Computed values

Within GGA-PBE, NbZrN2 (P-6m2) is found to have a density of states within about 0.2 eV of the Fermi level of 0.380 states/eV per atom.
AgZn (P4/mmm) (+1.5% shear strain between [110] and [001]) was studied in LDA+SOC, where its density of states within about 0.2 eV of the Fermi level equals 0.241 states/eV per atom and its mean Fermi velocity equals 14.33 10⁵ m/s.
Within GGA-PBE, AgAuNi₂ (Pmm2) is found to have a density of states within about 0.2 eV of the Fermi level of 1.161 states/eV per atom, a mean Fermi velocity of 2.448 10⁵ m/s, a spin polarisation near the Fermi level of -65.04 % and a largest spin moment on one atom of 0.437 μB.
Measurements on Ag (Fm-3m) find a shear modulus of 30.3 GPa (fcc), a Young's modulus of 80 GPa (fcc, 293 K), a C11 of 123 GPa and a C12 of 89.7 GPa (single crystal, 293 K, isothermal). Within r²SCAN, fcc Ag is found to have a density of states within about 0.2 eV of the Fermi level of 0.258 states/eV per atom, a mean Fermi velocity of 14.70 10⁵ m/s, a shear modulus (Hill average) of 29.38 GPa, a Young's modulus (Hill average) of 80.51 GPa, an elastic constant C11 of 124.2 GPa and an elastic constant C12 of 93.18 GPa.
Within LDA, AlNiCo₂ (Pmmm) (lattice parameters set to Co₂PtAl values) is found to have a density of states within about 0.2 eV of the Fermi level of 1.489 states/eV per atom, a mean Fermi velocity of 1.823 10⁵ m/s, a spin polarisation near the Fermi level of -72.05 % and a largest spin moment on one atom of 1.163 μB.
Within r²SCAN, ordered Pd₂Ge₀.₅Sn₀.₅ (P-6m2) (at p = 7.5 GPa) is found to have a density of states within about 0.2 eV of the Fermi level of 0.414 states/eV per atom.
ZrSiCSn (P3m1) (lattice parameters set to GeSiCSn values) was studied in GGA-PBEsol, where its density of states within about 0.2 eV of the Fermi level equals 0.179 states/eV per atom.
InAgLa₂Sb₄ (P-4m2) (at p = 6 GPa) was studied in GGA-PBEsol, where its density of states within about 0.2 eV of the Fermi level equals 0.457 states/eV per atom.